{"compound": "N on C's site with added H near the interface of nitrided SiO2 on the polar faces of 4H-SiC", "system": "6.4 Å into the 4H-SiC from interface 1, the Si face, (0001), of 4H-SiC against nitrided SiO2", "method": "HSE", "remark": "one site in one model; its depth differs with its charge; not checked against measurements", "binding energy (positive if bound) relative to a free H atom (Fermi level at the VBM of 4H-SiC) [eV]": 1.23}
{"compound": "HfZrO4", "space_group": "Cmmm", "system": "Rh on Hf's site", "method": "HSE", "zero phonon line (electron capture at charge 0) [eV]": 3.65, "relaxation energy (electron capture at charge 0) [eV]": 0.85, "mean phonon energy (electron capture at charge 0) [meV]": 80, "lower bound on the Huang Rhys factor (electron capture at charge 0)": 10.5, "classical barrier to nonradiative capture (electron capture at charge 0) [eV]": 2.31, "emission peak if radiative (electron capture at charge 0) [eV]": 2.80}
{"compound": "rhombohedral Pb2ZrTiO6", "space_group": "R3m, #160", "system": "Co at an interstitial site (Co(i)), with the pure elements as reservoirs", "method": "HSE", "remark": "a lower state may be missing; a hybrid suits this metal reservoir poorly; not checked against measurements", "formation energy with Fermi level at valence band top (charge -1) [eV]": 5.50}
{"compound": "the reaction CH2CHCHC* → CHCHCHC* + H* on Al/Ru-terminated RuAl(110)", "method": "r2SCAN+rVV10//rev-vdW-DF2", "remark": "the same calculation in rev-vdW-DF2 missed its lab check; the slab's lower magnetic state isn't used", "activation barrier from the adsorbed reactant [eV]": 0.28}
{"compound": "the aqueous cleavage of the Zn-O bond of Zn(OH)(H2O)2-OIn(OH)2(H2O) (a cluster model of an oxide of In, Ga, Zn or Sn, such as IGZO or ITO) by H2O2 (keeping its O-O bond)", "system": "3 further explicit waters, etchant at 1 mol/L, a path on which the metal first binds the new group", "method": "PBE0-D3(BJ)/SMD//B3LYP-D4", "remark": "this method missed its lab check; the metal has fewer neighbors than in many solids, so may react far more easily than its film; the metal may hold too few waters; ωB97M-V's barriers on metals are below measured ones; forms with a further bridge, which can be much lower, were left out", "Gibbs energy barrier at 25 °C (largest rise from the reactants or any minimum reached first) [kJ/mol]": 31.6, "log10 of the Eyring rate per bond in s⁻¹ (25 °C, 1 mol/L of etchant)": 7.2}
{"compound": "threefold-coordinated Si atom with one dangling bond and three Si neighbours, near the interface between HfSiO4 and Si(001)", "system": "0.6 Å into the Si from interface 1, the upper (001) face of Si against HfSiO4, total charge 0, reaction: Si• + H2S → Si-SH + H", "method": "RPBE", "remark": "one path at one site in one model; the released atom ends up bonded, not free; an end point may not be fully relaxed; the path dips below its start; not checked against measurements", "energy of the initial state relative to the neutral dangling bond alone and H2S in the gas [eV]": 1.39}
{"compound": "Ir(Me-amd)(CO)2 adsorbed on Ir(111) precovered with 1.9 Me-amd per nm²", "system": "1.61 nm² cell, Me-amd: N,N'-dimethylacetamidinate", "method": "optB88-vdW//rev-vdW-DF2", "remark": "the same calculation in rev-vdW-DF2 missed its lab check on clean surfaces", "adsorption energy (negative if bound) [eV]": -3.11, "change in adsorption energy from the clean surface (positive if weaker) [eV]": 0.25}
{"compound": "Mg+Ti co-substituted rocksalt Al0.67Sc0.33N (cation-site fractions: 4.17% Mg, 4.17% Ti)", "system": "stress-free, one quasi-random Al28Sc16Ti2Mg2N48 cell", "method": "GGA-PBEsol", "remark": "the same calculation in r2SCAN+rVV10 missed its lab check", "energy relative to the wurtzite phase [meV per formula unit]": -7.7}
{"compound": "Ni2Al3", "space_group": "P-3m1", "system": "cleavage on the (11-20) plane, D513 structure, cut between atomic planes 2.00 Å apart, with Ni and Al outermost on both sides", "method": "r²SCAN", "rigid separation energy (at a rigid opening of 0.15 Å) [J/m²]": 0.119, "rigid separation energy (at a rigid opening of 0.3 Å) [J/m²]": 0.399, "rigid separation energy (at a rigid opening of 0.45 Å) [J/m²]": 0.760, "rigid separation energy (at a rigid opening of 0.55 Å) [J/m²]": 1.021, "rigid separation energy (at a rigid opening of 0.6 Å) [J/m²]": 1.152, "rigid separation energy (at a rigid opening of 0.8 Å) [J/m²]": 1.664}
{"compound": "antipolar o-ZrO2 (100) film (Pbca, freestanding, 6 cation layers thick)", "system": "indexed on a 10.1 × 5.3 × 5.1 Å cell, with 1 × (3 O replaced by 2 N) on each face per 27 Å² cell", "method": "LDA on r2SCAN+rVV10 geometries", "remark": "not checked against measurements; the bare film is only metastable", "energy change from the bare film (per 3 O replaced by 2 N, taking up NH3 and giving off H2O, negative if favorable) [eV]": 4.756}
{"compound": "CoSi-on-CoSi(100) thermal ALD (Co/Si-terminated surface) with CoCp₂, SiCl4 and H2 dosed in that order", "system": "doses: 10 Pa for 2 s then 100 Pa for 10 s then 100 Pa for 10 s, with 5 s purges", "method": "a mean-field microkinetic model on optB88-vdW//rev-vdW-DF2 (worse than guessing on published processes)", "remark": "this model missed its lab check; growth from the precursor alone may be false; the model has no sink for the precursor's carbon, so any that stays limits growth; no sign that the precursor is stable; near this end, the deposit may be partly another silicide or the metal", "highest temperature of the ALD window (scanned from 50 to 400 °C) [°C]": 400}
{"compound": "transition state of the gas-phase protolysis TaCp(CO)4 + HCOOH → Ta(HCOO)(CO)4 + CpH", "system": "singlet path", "method": "ωB97X-D3(BJ)", "Ta-C distance (breaking bond) [Å]": 2.49, "Ta-C Mayer bond order (breaking bond)": 0.99, "H-O distance (breaking bond) [Å]": 1.27, "H-O Mayer bond order (breaking bond)": 0.42, "Ta-O distance (forming bond) [Å]": 2.23, "Ta-O Mayer bond order (forming bond)": 0.39}